Computed values

r2SCAN+rVV10 predicts that Sn5Cu5Sc4Na2K in P3m1 has a net spin moment of 0.00 μB/atom. r²SCAN gives Al2ReLi in P4/mmm a heat of formation of -0.18 eV/atom. a fit to the RPA's screening (on r2SCAN's bands) gives aluminum arsenate (AlAsO4) in P21/c a range-separation parameter of 1.41 Å⁻¹. r2SCAN+rVV10 gives Na2PbO6H6 in R-3 a net spin moment of 0.00 μB/atom.